## Ca2 Ga1 Pt4 Si3 [P-4m2, #115], neutral missing silicon atom (4-fold site), 40-atom simulation cell
r2SCAN meta-GGA results
mean outward shift of the defect site's first shell of neighbours: 0.203 Å
largest shift of a host atom: 0.209 Å

## AgBi2S3Cl [P21/m]
DFT (PBEsol) results
energy of formation: -0.5 eV per atom

## Ca2 Ge3 Pd4 Si1 [C222, #21], hafnium atom occupying a calcium lattice site, sublattice concentration 1/6
r2SCAN+SOC results
density of states within about 0.4 eV of the Fermi level: 0.434 states/eV per atom

## Br1 Ca1 I2 K1(010) surface [P21/m, #11], 6.9 Å slab
DFT (PBEsol) results
electron affinity: 2.5 eV

## Co5 Mo1 Ti6 [Cmmm, #65]
MACE-MPA-0 (machine-learned potential) results
shear modulus (Hill average): 58.01 GPa
Young's modulus (Hill average): 156.8 GPa
Poisson's ratio (Hill average): 0.351
longitudinal speed of sound in a polycrystal: 6.060 km/s
transverse speed of sound in a polycrystal: 2.903 km/s
elastic Debye temperature: 406.9 K

## Hg1 S2 Sn1(100) surface [P-1, #2], 11.2 Å slab
HISS results
remark: doubtful
work function: 5.4 eV

## Pt5 W1 [R32, #155], neutral missing tungsten atom, 24-atom simulation cell
r2SCAN meta-GGA results
mean outward shift of the defect site's first shell of neighbours: 0.008 Å
largest shift of a host atom: 0.043 Å

## Mn1 Ta4 [I4/m, #87]
PBEsol+DMFT results
largest lasting moment of a d shell in the paramagnet: 0.116 μB
largest instantaneous moment of a d shell: 1.835 μB
mass enhancement of the quasiparticles: 1.050

## In3 Pd2, film with its surfaces parallel to the (100) planes, thickness ~11 Å, Mg replacing the outermost In atoms
DFT (PBEsol) results
work function: 3.8 eV

## S1 Se2 Te2 Zn5 [I-4m2, #119], antimony atom occupying a zinc lattice site (next to 4 Te), sublattice concentration 1/15
DD-RSH-CAM results
calculated gap between filled and empty levels: 0.745 eV
net spin moment of the cell: 1 μB
largest spin moment on one atom: 0.319 μB

## Cr2 Mn1 O8 W1 [Cmmm, #65]
r2SCAN meta-GGA results
remark: not the ground state
energy of formation: -2.2 eV per atom

## ScNi3PtAu [R3m]
HSE06 hybrid DFT results
remark: doubtful: the cell and its end members may not have kept one structure
energy of mixing from ScNi4Au and ScPt4Au in the F-43m structure: -50.40 meV/atom